Calculated properties

According to r2SCAN, the (001) surface plane of monoclinic Mg3PdIn intermetallic [C2/m] (film thickness 8.7 Å) has a calculated band-gap energy of 0.00 eV.
According to HSE06, monoclinic HgAlGaSe2Te2 [C2] has a calculated band-gap energy of 1.82 eV.
According to GAM, substitutional Mg on the Sn site (Mg_Sn) in trigonal SnGeSi10 [P3m1] (1-in-4 replacement) (remark: doubtful) has a ΔE_sub of 1.63 eV.
According to DSH, orthorhombic GaAl2PSb2 [Imm2] has a calculated band-gap energy of 1.18 eV.
At the r²SCANh level, W substituting for Ta in Mg4AlTaO8 [F-43m] (1 in 4) (remark: doubtful: the run may have ended in a false, metastable or unconverged electronic or spin state) shows a calculated max. energy gap near E_F of 3.654 eV and a calculated highest occupied to lowest unoccupied eigenvalue gap of 0.000 eV.
According to r2SCAN, KAgReBrCl5 [P1] has a heat of formation of -1.09 eV per atom.
According to PBEsol+DMFT, the (100) surface of Mn3Si [Pmmn] (4.1 Å film) has a largest persistent d-electron local moment in the paramagnet of 1.745 μ_B, an instantaneous d-shell moment (maximum over sites) of 2.607 μ_B and a QP mass enhancement of 3.836.
According to mBEEF, substitutional Mg on the Ag site (Mg_Ag) (next to 12 Ag) in cubic AuAg7 intermetallic [Fm-3m] (1-in-28 replacement) has a ΔE_sub of -0.74 eV.
At the PBEsol level, monoclinic Cs3BAs2 [C2/c] shows a heat of formation of -0.35 eV per atom.
At the PBEsol level, the (10-11) surface of geikielite (MgTiO3) [R-3] (12.5 Å film) shows a calculated band-gap energy of 3.41 eV. In experiments on bulk MgTiO3 (geikielite, R-3), the band gap is 3.7 eV.
At the PBEsol level, P substituting for Ga in AgGaTe2 [I-42d] (1 in 8) shows a ΔE_sub of 2.16 eV.
At the r²SCAN0 level, tetragonal TiSiO4 [P-42_1m] shows a calculated max. energy gap near E_F of 4.487 eV and a calculated highest occupied to lowest unoccupied eigenvalue gap of 4.487 eV.